Computed values

rock salt tin selenide, under uniaxial strain of +2.4% in the [110] direction
functional: HSE06
E(ε) − E(0): 2.836 meV/atom
σ_uniaxial (tensile > 0): 1.412 GPa

Mo2C (P-3m1)
functional: PBEsol+DMFT
largest local d moment surviving at long times in the paramagnet: 0.068 Bohr magnetons
largest instantaneous d-shell moment m_inst: 1.749 Bohr magnetons
quasiparticle mass renormalization: 1.104

lithium barium sulfide (Li2BaS2) (I4/mmm)
functional: r²SCAN
atomic volume: 20.3 Å^3/atom

HgMgZnS3 (Cm)
functional: PBEsol
heat of formation: -0.79 eV per atom

ordered Rb0.5Na0.5ZnAs (P-3m1)
functional: evGW0@PBEsol
calculated band-gap energy: 1.02 eV

zirconium tantalum niobium nitride (ZrTaNb2N4) (P4mm)
functional: OFR2
atomic volume: 10.9 Å^3/atom

NaInGa2S4 (I4/m)
functional: MS1
harmonic average of the effective mass of holes over crystal directions: 1.969 mₑ

niobium cobalt nickel silicide (NbCoNiSi2) (F222)
functional: r²SCAN
mean density of states in a window of roughly ±0.4 eV centred on E_F: 0.461 states/eV per atom
spin polarization ratio near the Fermi energy: 1.53 %
largest single-site spin moment (m_max): 0.740 Bohr magnetons

MgCdO2 (R3m)
functional: r²SCAN
calculated direct band gap: 1.216 eV

Sc2SSeH2 (P-3m1)
functional: MACE-MPA-0+D3(BJ) (machine-learned potential)
atomic volume: 13.2 Å^3/atom

platinum(II) sulfide (PtS) (P42/mmc)
functional: PBEsol
remark: without LO-TO splitting
top zone-centre optical mode: 477 cm-1

Rb2SeBr4 (I4/mmm), under biaxial strain of +1% in the (110) plane
functional: evGW0@r2SCAN
calculated direct band gap: 4.560 eV

intermetallic SrNiAuGa (R3m)
functional: r²SCAN
heat of formation: -0.47 eV per atom

Ba2ZrTiO6 (Fm-3m)
functional: OFR2
heat of formation: -3.37 eV per atom

ordered Mg0.5Zn0.5S (R-3m)
functional: HSE06
calculated direct band gap: 3.322 eV

rubidium lutetium ruthenium hydride (RbLuRuH6) (F-43m)
functional: PBEsol
remark: doubtful: the cell is unstable against strain in DFT
C11: 112.0 GPa
C12: 34.04 GPa
C44: -209.8 GPa

tantalum tungsten rhenium phosphide (Ta2WReP4) (P-6m2)
functional: PBEsol
mean density of states in a window of roughly ±0.2 eV centred on E_F: 0.440 states/eV per atom
modulus of rigidity (Hill average): 130.6 GPa
isotropic Young's modulus in the Voigt–Reuss–Hill (VRH) scheme: 331.1 GPa
C11: 332.3 GPa
C12: 149.0 GPa
C13: 184.8 GPa

Cd2OTe (I-42d), -1.5% biaxial strain in the (001) plane
functional: PET-OMat-S (machine-learned potential)
frequency of the lowest Γ-point optical mode (negative values denote imaginary frequencies): 39.87 cm-1

MgCN2 (C2/m)
functional: HSE06
calculated band-gap energy: 5.05 eV

ordered Mg1.5Zn0.5SnO4 (P-3m1)
functional: r²SCAN
atomic volume: 12.0 Å^3/atom

barium hexafluoroplumbate (BaPbF6) (R-3), strained +2.25% in shear between [1-100] and [0001]
functional: PBEsol
frequency of the lowest Γ-point optical mode (negative values denote imaginary frequencies): 79.08 cm-1
average high-frequency dielectric constant: 2.780
orientationally averaged refractive index in the long-wavelength limit: 1.667

BeHg4Se5 (I-4)
functional: PET-OMAD-S (machine-learned potential)
atomic volume: 25.7 Å^3/atom

ordered TaTe1.5Se0.5 (P-3m1)
functional: r2SCAN+D3(BJ)
atomic volume: 26.1 Å^3/atom

CaBeGe (F-43m)
functional: PBEsol
atomic volume: 20.3 Å^3/atom